Calculated properties

KRbTe5 (Cm, No. 8) by N12 → Debye temperature ΘD from the average sound velocity 118.2 K
As3B2In2P (Fmm2, No. 42) by PET-OMat-S (machine-learned potential) → Debye temperature ΘD from the average sound velocity 319.2 K
GeSn (P6_3mc, No. 186) by GFN1-xTB (tight binding) → Debye temperature ΘD from the average sound velocity 226.5 K
Br6MgTi (R-3, No. 148) by HSE06 → Debye temperature ΘD from the average sound velocity 220.0 K
AgOSb (Pnma, No. 62) by r2SCAN → Debye temperature ΘD from the average sound velocity 114.0 K
AsBiLi6 (P-6m2, No. 187) by r2SCAN → Debye temperature ΘD from the average sound velocity 324.3 K
La2Ni3MnGe4 (P-4m2) by PBEsol → Debye temperature ΘD from the average sound velocity 337.4 K
CsRhS2 (R3m, No. 160) by HSE06 → Debye temperature ΘD from the average sound velocity 308.7 K